Simulation summary

K2CeI4Cl2 (space group No. 12) by r2SCAN+rVV10 -> mean net atomic charge of K from Bader analysis 0.88 e, mean net atomic charge of Ce from Bader analysis 1.96 e, mean net atomic charge of I from Bader analysis -0.59 e, mean net atomic charge of Cl from Bader analysis -0.68 e
PbSnF6 (space group No. 148) by r2SCAN with spin–orbit coupling -> valence-band spin splitting Δ_v 0.00 meV, k-linear spin-splitting coefficient of the valence band 0.00 eV Å, spin splitting Δ_CB 0.00 meV, conduction-band spin-splitting coefficient α 0.00 eV Å
Ba4PtTi2O10 (space group No. 64) by r2SCAN shifted to the HSE06 gap -> long-wavelength refractive index 2.10, electronic contribution to the dielectric constant 4.42, RI at 589 nm 2.16, birefringence in the long-wavelength limit 0.079, birefringence (λ = 589 nm) 0.086, Abbe number V_d 27
Ta3Ga2N (space group No. 213) by r2SCAN meta-GGA -> orbital-resolved DOS at E_F for Ta 5d (eV⁻¹ per Ta atom) 0.42, orbital-resolved DOS at E_F for Ga 4s (eV⁻¹ per Ga atom) 0.019, orbital-resolved DOS at E_F for Ga 4p (eV⁻¹ per Ga atom) 0.069, orbital-resolved DOS at E_F for N 2p (eV⁻¹ per N atom) 0.048
CuAg2In4 (space group No. 12) by r2SCAN meta-GGA -> ρλ along the worst axis 12.9 ×10⁻¹⁶ Ω m²
Sr3Pt2Cu4 (space group C2/m) by r2SCAN meta-GGA -> absorptive part of the interband relative permittivity at 0.5 eV 49, absorptive part of the interband relative permittivity at 0.75 eV 17, absorptive part of the interband relative permittivity at 1 eV 12, absorptive part of the interband relative permittivity at 1.25 eV 11, absorptive part of the interband relative permittivity at 1.5 eV 8.8, absorptive part of the interband relative permittivity at 2 eV 11
ScTiN2 (space group P4/mmm) by r2SCAN meta-GGA -> mean Sc Bader volume 8.1 Å³, mean Ti Bader volume 8.2 Å³, mean N Bader volume 12.5 Å³
Li3Zn2 (space group No. 166) by r2SCAN meta-GGA -> density of states at the Fermi level 0.33 per eV per atom